DFT results

r²SCAN+U run on Cs₈Fe₈SnSi₁₅O₄₈ (P1) finished: largest atomic moment = 3.83 μB, magnetisation = 0.00 T, lead of parallel spins over the best other order = -4 meV per magnetic atom
r²SCAN+rVV10 run on Ba₂MgSe₃ (Pnma) finished: shear modulus = 24 GPa, Young's modulus = 60 GPa